Calculated properties

| Formula | Symmetry | System | Functional | Remark | Result |
|---|---|---|---|---|---|
| 4H-SiC | - | magnesium dopant on a silicon site next to a germanium dopant on a silicon site, first defect on the hexagonal (h) and second on the cubic (k) Si site, net magnetic moment 2 μB when the charge is 0 and 1 μB when it is -1 | HSE06 | the pair isn't bound at some charges | total mass-weighted distortion ΔQ (0/-1) 0.71 amu^½ Å; maximum displacement of any atom between the q = 0 and q = -1 geometries 0.06 angstrom |
| zincblende GaAs | F-43m, #216 | gallium vacancy defect next to a silicon dopant on an arsenic site, charge -1, spin 1/2, about Cs symmetry, nucleus: As with 3 Ga at 2.42 to 2.46 Å, 3.74 Å from the atom with the most spin, mean of 2 alike | PBEsol on HSE06 geometries | this charge is never the stable one; not a gapped ground state in this method | C_Q(⁷⁵As) -28.4 MHz; Voronoi spin population of the atom 0.055 electrons |
| amorphous In-Ga mixed oxide with a molar In-to-Ga ratio of 3:1 | - | O atom (bonded to 3 In and 1 Ga; 3.95 Å from the defect) at interstitial H (charge +1; as a hydroxyl; nearest metals Ga at 2.2 Å, In at 2.6 Å, In at 2.6 Å, In at 2.7 Å and In at 2.7 Å) | r2SCAN | such values missed their lab check; a learned potential made the glass | ¹⁷O NMR quadrupolar coupling parameter C_Q 2.42 MHz; EFG asymmetry parameter η 0.68 |
| Si | Fd-3m | ordered alloy with S on 1 of 16 Si sites, neutral Si15S cell of symmetry R3m, in tension along [111], other stresses relaxed | r2SCAN | the cell distorts with no load, and only one orientation of that was followed; a metastable form, as the cell has a lower one with no load | bond length d of the most stretched Si–Si pair at a tensile strain of 12.5% 2.623 angstrom; bond length d of the most stretched Si–Si pair at a tensile strain of 15% 2.706 angstrom; bond length d of the most stretched Si–Si pair at a tensile strain of 16.5% 2.786 angstrom; bond length d of the most stretched Si–Si pair at a tensile strain of 17.5% 2.838 angstrom; bond length d of the most stretched Si–Si pair at a tensile strain of 18.8% 2.928 angstrom; bond length d of the most stretched Si–Si pair at a tensile strain of 20% 3.047 angstrom |
| an extra Sb atom in amorphous Ru50Ti50 | - | relaxed from the largest voids, mean over sites | r2SCAN | a learned potential made the glass | net Bader charge on Sb in the relaxed resting position -0.55 e; V_Bader(Sb) at the energy minimum 20.9 Å³; magnetic moment of Sb at rest (not at a saddle point) 0 μB; shortest Sb–X distance (X = any atom), relaxed geometry 2.61 angstrom |
| (101) facet of anatase TiO2, fluorinated with 10.3 F per nm² | - | reaction Ti* + F* + HI(g) → TiI* + HF(g) at a top Ti atom (originally bonded to 4 O and 2 F), cell area 1.16 nm² | HSE06-D3(BJ)//r2SCAN+rVV10 | not checked against measurements | ligand uptake energy (negative = exothermic) -0.01 eV |
| alpha-quartz GeO2 | P3121, #152 | oxygen–germanium divacancy, charge -2, atom: O with 1 Ge at 1.68 Å, 2.0 Å from the defect | HSE06 ΔSCF on r2SCAN geometries | such values missed their lab check; an unsure alignment | O 1s core-level binding energy shift from the defect-free crystal -3.82 eV |
| the reaction CFO* → CF* + O* on Rh(100) | - | - | optB88-vdW//rev-vdW-DF2 | the same calculation in rev-vdW-DF2 missed its lab check | forward activation barrier from the adsorbed reactant 1.05 eV |
| gaseous Ta(NtBu)Cl3 | - | name: (tert-butylimido)trichlorotantalum | binary-encounter-Bethe (BEB) theory on G0W0 levels//ωB97X-D3(BJ) | not checked against measurements | total electron ionization (EI) cross-section maximum 28.1 Å²; position of the maximum in the electron ionisation cross-section 72 eV |
| reaction Mo(CH2CHCH2)Cp(CO)2* + H* → Mo(CH2CHCH2)(CO)2* + CpH* on Mo(110) precovered with 11.4 H per nm² | - | A = 1.75 nm² | r2SCAN+rVV10//rev-vdW-DF2 | the same calculation in rev-vdW-DF2 missed its lab check on clean surfaces' barriers; an adsorbed state may be short-lived; the barrier may be too high, as the path starts above the reactants' lowest state; only an estimate, as no saddle converged | activation energy relative to the separately adsorbed reactants 3.26 eV |
| tetragonal TiSrO3 | I4/mcm, #140 | ruthenium dopant on a titanium site, total magnetization (μB): 2 for q = +2, 3 for q = +1 | r2SCAN + one-dimensional multiphonon theory with HSE06 coupling | depends on the cell's size; may include a distortion of the host itself; from an extrapolated curve; such values missed their lab check badly, and real capture can be far faster | direct nonradiative multiphonon hole capture cross section at T = 300 K, initial charge state +1 7.1e-18 cm² |
| HfS2 (P-3m1) with Re replacing 4.17% of the Hf atoms, i.e. 6.2×10²⁰ Re atoms per cm³ | - | neutral dopants periodically arranged in the layered bulk, cell fixed to the undoped r2SCAN+rVV10 one, spin-orbit interaction omitted | LAK on r2SCAN+rVV10 geometries | not checked against measurements | CBM weight on Re 11 %; difference in conduction band edge energy between spin channels (minority minus majority) -0.128 eV |